GGA-PBE gives CsCl-type AlTi a volume of 16 Å3/atom.
GGA-PBE gives GeO$_8$Ti$_2$Zr in P2 (+1.5% uniaxial strain parallel to [010]) a lattice parameter a of 5.379 Å, a lattice parameter b of 5.501 Å, a length of lattice vector c of 5.655 Å, a ρ of 4.370 g cm⁻³, an average distance from each atom to its closest neighbor of 1.944 Å and a shortest bond length from Zr to its first coordination sphere of 2.055 Å.
LAK gives Co3Ni2Si10 in Immm a density of states within about 0.4 eV of the Fermi energy of 0.196 states/eV per atom.
GGA-PBEsol gives Co2PtNiSi4 in Pm (at 6 GPa) a density of states within about 0.2 eV of the Fermi energy of 0.291 states/eV per atom.
CHGNet 0.3.0 (machine-learned potential) gives TiTaO4 in Cmmm (-2% uniaxial strain along [010]) an energy relative to the unstrained structure of 2.744 meV atom⁻¹ and a stress along the uniaxial loading direction (positive for tension) of -3.542 GPa.
PBE+D3(BJ) gives ordered W$_{0.5}$Mo$_{0.5}$Se$_{0.25}$Te$_{1.75}$ in Pm (-2% (001) biaxial strain) a lattice parameter a of 6.150 Å, a lattice parameter b of 3.378 Å, a length of lattice vector c of 13.80 Å, a ρ of 8.909 g cm⁻³, an average distance from each atom to its closest neighbor of 2.683 Å and a shortest bond length from Mo to its first coordination sphere of 2.522 Å.
GGA-PBE predicts that Ge$_4$Mn$_6$PrSi$_2$ in P6/mmm has a lattice parameter a of 5.179 Å and a length of lattice vector c of 8.179 Å.
PBE+U gives KO$_6$Tl$_6$V in R$\bar{3}$m a total magnetic moment per atom of 0.0 μB/atom.